DFT results

According to PBEsol, Fe2PtPdNi4 (Amm2) (-1% uniaxial strain along [001]) has a net spin moment of 1.15 μB per atom.
At the PBE level, Ti₅CoSb₉ (P4/n) shows a net spin moment of 0.00 μB per atom.
At the PBEsol level, FeCo₂Pt₂ (I4/mmm) shows a net spin moment of 1.40 μB per atom.
At the PBEsol level, a sheet of VTe2 (on the lattice of MoTe2) shows a net spin moment of 0.30 μB per atom.
According to PBEsol, FeCoB (Ima2) has a net spin moment of 0.97 μB per atom.
At the PBE+U level, Na₃GdI₆ (C2) shows a net spin moment of 0.70 μB per atom.
At the PBEsol level, IrCo₃ (Cmmm) (+3% biaxial strain in the (001) plane, other dimensions held) shows a net spin moment of 1.32 μB per atom.
According to r2SCAN+rVV10, MgNiO2 (C2/m) (remark: not the ground state) has a net spin moment of 0.00 μB per atom.